Computed values

When an O atom (bonded to 2 In and 1 Ga; to 1 In, 1 Ga and 1 Zn without the defect; 2.64 Å from the defect) at interstitial H (charge -1; as H on metal; nearest metals Zn at 1.7 Å, In at 1.9 Å, Ga at 2.4 Å, Zn at 3.2 Å and In at 3.3 Å) in amorphous In-Ga-Zn oxide (In:Ga:Zn = 3:1:2) is calculated with DFT (r2SCAN) (remark: such values missed their lab check; a learned potential made the glass; usually not the lowest form at this charge), the quadrupole coupling C_Q of ¹⁷O is 4.82 MHz and the field-gradient asymmetry η is 0.81. We ran DFT (r2SCAN) on an O atom (bonded to 2 In and 1 Ga; 3.13 Å from the defect) at an O vacancy holding two H (charge +2; as one H on metal and a hydroxyl; the missing O was bonded to 2 Ga and 1 Zn; nearest metals Ga at 2.0 Å, Zn at 2.1 Å, Ga at 2.5 Å, Ga at 3.1 Å and In at 3.4 Å) in amorphous InGaZnO4 (remark: such values missed their lab check; a learned potential made the glass) and found that its quadrupole coupling C_Q of ¹⁷O is 5.57 MHz and its field-gradient asymmetry η is 0.15. When an O atom (bonded to 1 In and 2 Ga at 1.81 to 2.10 Å) in amorphous In-Ga-Zn oxide (In:Ga:Zn = 4:2:3) (defect-free, quenched sample 6) is calculated with DFT (r2SCAN) (remark: such values missed their lab check; a learned potential made the glass), the quadrupole coupling C_Q of ¹⁷O is 5.15 MHz and the field-gradient asymmetry η is 0.21. When an O atom (bonded to 2 In and 1 Zn; to 2 In and 2 Zn without the defect; 3.36 Å from the defect) at an O vacancy (charge 0; the missing O was bonded to 1 In and 3 Zn; nearest metals In at 1.5 Å, Zn at 1.5 Å, Zn at 2.4 Å, Zn at 2.9 Å and In at 3.5 Å) in amorphous In-Ga-Zn-O (In:Ga:Zn = 5:1:6) is calculated with LAK on r²SCAN geometries (remark: such values missed their lab check; a learned potential made the glass; it may ionize in a larger cell), the quadrupole coupling C_Q of ¹⁷O is 2.76 MHz. We ran r²SCAN with semicore states on an O atom (bonded to 1 In, 1 Ga and 2 Zn at 1.93 to 2.21 Å) in amorphous In-Ga-Zn-O (In:Ga:Zn = 5:1:3) (melt-quench model no. 3, without defects) (remark: such values missed their lab check; a learned potential made the glass) and found that its quadrupole coupling C_Q of ¹⁷O is 2.00 MHz. We ran r²SCAN with semicore states on an O atom (bonded to 2 Ga and 1 Zn at 1.84 to 2.02 Å) in amorphous In-Ga-Zn-O (In:Ga:Zn = 1:1:4) (melt-quench model no. 4, without defects) (remark: such values missed their lab check; a learned potential made the glass) and found that its quadrupole coupling C_Q of ¹⁷O is 3.72 MHz. When an O atom (neighbours Ga at 1.82 Å (which has 4 O), Ga at 1.88 Å (4 O), Ga at 2.04 Å (4 O); 2.3 Å from the defect) at an O vacancy (charge 0; the missing O was bonded to 3 Ga; nearest metals Ga at 1.5 Å, Ga at 1.6 Å, Ga at 2.2 Å, Ga at 3.5 Å and Ga at 3.9 Å) in amorphous oxide of In and Ga in the atomic ratio 1:5 is calculated with LAK on r²SCAN geometries (remark: such values missed their lab check; a learned potential made the glass; the sign means little, as η is near 1), the quadrupole coupling C_Q of ¹⁷O is -4.82 MHz and the field-gradient asymmetry η is 0.93. We ran HSE06 on r²SCAN geometries on an O atom (bonded to 2 Ga and 2 Zn; to 2 Ga and 1 Zn without the defect; 2.56 Å from the defect) at an O vacancy (charge +2; the missing O was bonded to 2 Ga and 1 Zn; nearest metals Ga at 1.8 Å, Zn at 2.0 Å, Ga at 2.7 Å, Zn at 3.0 Å and Zn at 3.5 Å) in amorphous In-Ga-Zn-O (In:Ga:Zn = 1:3:6) (remark: such values missed their lab check; a learned potential made the glass; includes a lasting rearrangement of the glass) and found that its quadrupole coupling C_Q of ¹⁷O is -3.28 MHz.